Task: estimate the vdW-DF2 result for the C_N defect (site 2 of 8) in Ti5ZrHf2N8 (R3m, #160) (12.5% C).
Answer: density of states within about 0.4 eV of the Fermi energy 0.386 states/eV per atom

Task: estimate the DFT-PBEsol result for the Fe_Cu defect in Cu3Mg2Ge (P6_3/mmc, #194) (1 in 18).
Answer: energy of substitution 0.7 eV

Task: estimate the DFT (r2SCAN) result for Al5CoHf (P4/mmm, #123).
Answer: density of states within about 0.4 eV of the Fermi energy 0.312 states/eV per atom

Task: estimate the PET-OMat-S (machine-learned potential) result for the (001) surface of CaMnF6 (Fm-3m) (4.0 Å film).
Answer: surface energy γ 0.3 J/m²

Q: What does DFT (r2SCAN) give for the Pt_Pd defect (10-fold site) in Pd2Co2Ti3As4 (Pm, #6) (1 in 6)?
A: The density of states within about 0.4 eV of the Fermi energy is 0.633 states/eV per atom.

Q: What does DFT (r2SCAN) give for Ga2CuAu4 (Pbam, #55)?
A: The density of states within about 0.4 eV of the Fermi energy is 0.287 states/eV per atom.

Task: estimate the DFT-PBEsol result for SnIn2ZnSr(100) (I4mm, #107) (9.5 Å film).
Answer: work function φ 3.9 eV

Q: What does r²SCAN+SOC give for Ge substituting for As in GaAs (P42/mnm) (1 in 16) (remark: doubtful: it includes the strain energy of another functional's geometry)?
A: The energy of substitution is 1.4 eV.

Task: estimate the hybrid DFT (HSE06) result for AlZn3Ca (I4mm, #107) (remark: doubtful: it includes the strain energy of another functional's geometry).
Answer: enthalpy of formation -0.2 eV atom⁻¹

Task: estimate the HSE03 result for the (010) surface of Ba3Au3Ag2 (Cmcm) (11.6 Å film).
Answer: density of states within about 0.2 eV of the Fermi energy 0.435 states/eV per atom

Task: estimate the DFT-PBEsol result for the Ga_Zn defect (site 2 of 3) in Sn3AlZn4Sr2 (C222, #21) (1 in 12).
Answer: energy of substitution 0.1 eV

Task: estimate the DFT (r2SCAN) result for the Nb_Co^{0} defect in CoRhNb2 (P4/mmm, #123) (32-atom cell).
Answer: mean outward NN displacement Δr around the defect 0.106 angstrom and largest host-atom relaxation distance 0.265 angstrom

Q: What does DFT (LDA) give for the As_Se defect (next to 1 Hf and 2 Ti) in a sheet of VTi2Hf2Se10 (5% As) (remark: doubtful)?
A: The work function φ is 5.5 eV.

Task: estimate the optB86b-vdW result for the Cu_Ir defect in IrSb (P6_3/mmc, #194) (1 in 24).
Answer: density of states within about 0.4 eV of the Fermi energy 0.482 states/eV per atom

Task: estimate the hybrid DFT (HSE06) result for SnPbS2(010) (C2/m, #12) (4.1 Å film).
Answer: electron affinity (EA) 3.1 eV

Task: estimate the DFT (r2SCAN) result for Mo3GeSi5(010) (Imm2, #44) (9.6 Å film).
Answer: work function φ 4.7 eV

Task: estimate the r²SCAN+rVV10 result for the V_C^{0} defect in a sheet of CoC4N2H4Cl2 (26-atom cell, from the pure elements) (remark: doubtful: the reference from which the result counts may be unsound).
Answer: ΔE_f 2.2 eV

Q: What does AM05 give for CuBaAs(001) (P2_13, #198) (13.2 Å film) (remark: doubtful: it includes the strain energy of another functional's geometry)?
A: The surface energy γ is 0.7 J/m².

Q: What does hybrid DFT (HSE06) give for MgS2(001) (Pa-3, #205) (6.1 Å film)?
A: The calculated energy band gap is 3.5 eV.

Task: estimate the PET-OMAD-S (machine-learned potential) result for Sb substituting for Al in Nb2AlC MAX phase (P63/mmc) (1 in 8).
Answer: energy of substitution 0.2 eV

Q: What does DFT-PBEsol give for the Zr_Ti defect (15-fold site) in PtTi3O (I4/mcm, #140) (4.17% Zr)?
A: The density of states within about 0.4 eV of the Fermi energy is 0.953 states/eV per atom.

Task: estimate the DFT (r2SCAN) result for the V_Ir^{0} defect in IrMnTiGe (F-43m, #216) (32-atom cell) (remark: doubtful).
Answer: mean outward NN displacement Δr around the defect -0.206 angstrom and largest host-atom relaxation distance 0.345 angstrom

Q: What does r²SCAN+D3(BJ) give for ZrTiSn2S4Se4 (P-1)?
A: The density of states within about 0.4 eV of the Fermi energy is 0.220 states/eV per atom and the formation energy referenced to the C2/m phases of ZrSnS2Se2 and TiSnS2Se2 is 3.270 meV/atom.

Q: What does DFT (LDA) give for IrNiCu2 (P4mm)?
A: The density of states within about 0.2 eV of the Fermi energy is 1.031 states/eV per atom and the mean Fermi velocity ⟨v_F⟩ is 2.820 10⁵ m/s.